[r²SCAN] Mg3Pd3Au2 (Pmmm, orthorhombic): Re(ε) at 633 nm = -11, imaginary permittivity ε″ at 633 nm = 15
[r²SCAN] Sc3Rh (Pnma, orthorhombic): ρλ along the worst axis = 34.5 ×10⁻¹⁶ Ω m²
[HSE06] Tl4ErY3S8 (R-3m, rhombohedral) (remark: 4f levels left out): calculated VBM–CBM gap = 2.00 eV
[r²SCAN] CaNi4Cu8 (I4/mmm, tetragonal): average Bader volume per Ca atom = 12.2 Å^3, average Bader volume per Ni atom = 12.2 Å^3, average Bader volume per Cu atom = 12.7 Å^3
[r²SCAN] CaCuAl (Pbcm, orthorhombic): volume-specific absorption cross-section σ_abs/V of a small sphere in H₂O (400–700 nm) = 24 μm²/μm³, volume-specific absorption cross-section σ_abs/V of a small sphere in H₂O (700–1350 nm) = 5.1 μm²/μm³
[r²SCAN] NiUS3 (Pnma, orthorhombic): net magnetic moment μ = 0.40 μ_B/atom
[r2SCAN+SOC] MnNb3Se6 (P6322, hexagonal): orbital moment per Mn atom (M ∥ c) = 0.008 μB, m_orb(Mn) for M ∥ a = 0.017 μB
[r²SCAN] SrReON2 (P1, triclinic): mean atoms-in-molecules (AIM) charge on Sr = 1.59 e, mean atoms-in-molecules (AIM) charge on Re = 2.40 e, mean atoms-in-molecules (AIM) charge on O = -1.30 e, mean atoms-in-molecules (AIM) charge on N = -1.34 e